[ωB97X-D3(BJ)] gaseous SnFI3⁺, doublet, cation of: fluorotriiodotin: lowest Hirshfeld spin population on one I atom = -0.01, highest Hirshfeld spin population on one I atom = 0.50